Calculated properties

DLPNO-CCSD(T)/CBS//B3LYP-D4 plus ωB97M-V/SMD solvation run on oxidation of Si(OH)3-H at its Si-H bond by NH3-containing aqueous H2O2, 3 further explicit waters, etchant at 1 mol/L, its parts already together, multistep oxidation (remark: this method missed its lab check) finished: Gibbs free energy barrier at 25 °C (largest rise from the reactants or any preceding minimum) = 76.7 kJ/mol, log10 of the per-bond transition state theory rate in s⁻¹ at 25 °C with 1 M preformed etchant complex = -0.6